Computed values

r2SCAN+SOC predicts that RbKAu2SeS (Amm2) (-0.5% biaxial strain in the (001) plane) has a volume per atom of 30.2 Å^3/atom. PBEsol gives SrAuSi (P-6m2) a product of resistivity and electron mean free path, averaged over directions of 14.77 10⁻¹⁶ Ω m², an in-plane ρ_0 × λ (⊥ c) of 11.77 10⁻¹⁶ Ω m², a product of resistivity and electron mean free path along the c direction of 30.12 10⁻¹⁶ Ω m², a ν_VRH of 0.302, a longitudinal wave speed c_L in a polycrystal of 3.885 km/s and a v_t (polycrystal) of 2.069 km/s. MACE-MPA-0 (machine-learned potential) predicts that rhombohedral As1 Ba3 H3 P2 Zn3 (R3, No. 146) (remark: without LO-TO splitting) has a highest-frequency Γ mode without LO–TO splitting of 1111 1/cm. WC predicts that rhombohedral Ni1 Si4 Ti1 (R-3m, No. 166) (remark: doubtful: it includes the strain energy of another functional's geometry) has a heat of formation of -0.40 eV atom⁻¹.